First-principles data

[PET-OMat-S+D3(BJ) (machine-learned potential)] ZnKP (space group P63/mmc, #194), +2% equibiaxial strain in (0001), other strain components zero: softest optical mode frequency at q = 0 (negative if unstable) = 58.43 cm⁻¹
[optB88-vdW] ordered MgS0.25Te0.75 (space group P-4m2, #115), +1.5% equibiaxial strain in (001), other strain components zero: softest optical mode frequency at q = 0 (negative if unstable) = 48.15 cm⁻¹
[PBE] GeS2 (germanium(IV) sulfide), 2D form, isotropic in-plane strain of +1.6%: softest optical mode frequency at q = 0 (negative if unstable) = 123.7 cm⁻¹
[rVV10] GaB3N2As2 (space group Pmm2, #25): softest optical mode frequency at q = 0 (negative if unstable) = -256.6 cm⁻¹